Calculated properties

Calculations on the (10-10) facet of KGdTe2 [R-3m] (7.7 Å slab) with SevenNet-0+D3(BJ) (machine-learned potential) yield a surface energy of 0.76 J/m².
Calculations on the (110) facet of W3Mo4 [C2/m] (4.3 Å slab) with r2SCAN yield a surface energy of 3.25 J/m².
With r2SCAN, we obtain for the (010) facet of NbRu4CuAl4 [Amm2] (6.3 Å slab) a surface energy of 2.28 J/m².
Calculations on the (10-11) facet of Sc4Pt2Ag [R-3m] (3.9 Å slab) with r2SCAN (remark: doubtful: it includes the strain energy of another functional's geometry) yield a surface energy of 1.34 J/m².
Calculations on the (100) facet of Ta2Ni3 [P4/nmm] (9.4 Å slab) with HSE06 (remark: doubtful: it includes the strain energy of another functional's geometry) yield a surface energy of 3.14 J/m².
Calculations on the (100) facet of WFePt2 [I4/mmm] (3.8 Å slab) with MACE-MPA-0 (machine-learned potential) yield a surface energy of 2.29 J/m².
Calculations on the (11-20) facet of TiNbMo [P3m1] (11.2 Å slab) with PET-OMAD-S (machine-learned potential) yield a surface energy of 2.30 J/m².
Calculations on the (110) facet of Sr2Ni3 [Cmce] (4.5 Å slab) with LDA yield a surface energy of 1.10 J/m².
With PBEsol, we obtain for the (100) surface of Hf2Si [I4/mcm] (13.0 Å film) a surface energy of 2.82 J/m².
Calculations on the (100) facet of SrAu2Al2 [I4/mmm] (8.6 Å slab) with HSE06 (remark: doubtful: it includes the strain energy of another functional's geometry) yield a surface energy of 1.03 J/m².
With PET-MAD-S 1.6 (machine-learned potential), we obtain for the (10-10) surface of MgYAu2 [P63/mmc] (4.0 Å film) a surface energy of 1.44 J/m².
With PBEsol, we obtain for the (001) facet of La3GeS2 [Immm] (18.8 Å slab) a surface energy of 0.92 J/m².